DFT results

At the HSE level, C4H6ClN3O5 [Pca21] shows a calculated direct band gap of 4.74 eV and a calculated fundamental gap including spin–orbit effects of 4.74 eV. At the HSE level, CaMn(SO4)2 [P-3m1] shows a calculated direct band gap of 6.18 eV. According to HSE, NbVO4 [P2/c] has a calculated direct band gap of 2.90 eV. According to r²SCAN, Be3AlH9 [Cc] has a calculated direct band gap of 4.74 eV.